Calculated properties

crystal; space group; case; method; remark; result; lab value
L12 VPt₃; -; -; revPBE; -; "density of states within about 0.2 eV of the Fermi level 1.069 states/eV per atom; spin polarisation near the Fermi level 72.10 %; largest spin moment on one atom 1.387 μB"; VPt3 (phase not stated): ordered moment = 1 μB (for V, 1.7 K, atomically ordered)
IrGe; Pnma; (010) surface, 7.1 Å film; DFT-PBEsol; -; density of states within about 0.2 eV of the Fermi level 0.518 states/eV per atom; -
PtInGa; F-43m; (110) surface, 11.1 Å film; DFT-PBE; doubtful; density of states within about 0.2 eV of the Fermi level 0.488 states/eV per atom; -
Cu3SbSe4; I-42m; -; DFT-r2SCAN; -; density of states within about 0.2 eV of the Fermi level 0.330 states/eV per atom; -
(101̄0) hexagonal Laves phase CaMg₂ surface; -; 5.4 Å film; DFT-PBE; -; density of states within about 0.2 eV of the Fermi level 0.698 states/eV per atom; -
TiVMnFe; #99; -; DFT-PBEsol; doubtful; density of states within about 0.2 eV of the Fermi level 0.285 states/eV per atom; -
Pd3PtTe4; P-3m1; -; DFT-r2SCAN; -; density of states within about 0.2 eV of the Fermi level 0.462 states/eV per atom; -
InAl2; P-3m1; (10-10) surface, 8.0 Å film; PBE+D3(BJ); -; density of states within about 0.2 eV of the Fermi level 0.492 states/eV per atom; -
(1 0 0) Ca₂Au₂Pb surface; #127; 11.7 Å film; PBE+D3; doubtful; density of states within about 0.2 eV of the Fermi level 0.472 states/eV per atom; -
SbVSe₄; #10; atomically thin sheet, 2 layers; optB86b-vdW; -; "density of states within about 0.2 eV of the Fermi level 0.390 states/eV per atom; largest spin moment on one atom 0.000 μB"; -
RuCoSi2; P21; -; DFT-PBEsol; -; "density of states within about 0.2 eV of the Fermi level 0.595 states/eV per atom; spin polarisation near the Fermi level -12.59 %; largest spin moment on one atom 0.559 μB"; -
PtPdSi₂; #26; -; DFT-PBEsol; -; density of states within about 0.2 eV of the Fermi level 0.249 states/eV per atom; -